Within rev-vdW-DF2, the band of the Si-O stretch of OH bonded to Si (mixed with the bend of OH bonded to Si; motion of the slab's own bonds; 6 modes per cell) at the reacting site before the step O-H* + HfCp(NMe2)3 → O-Hf(C5H5)(NMe2)2* + HNMe2 on α-cristobalite SiO2(101) with 4.9 single silanols per nm² (1.6 nm² cell) (remark: such values missed their lab check in r2SCAN+rVV10) is found to have a harmonic wavenumber (intensity-weighted mean) of 894 cm-1.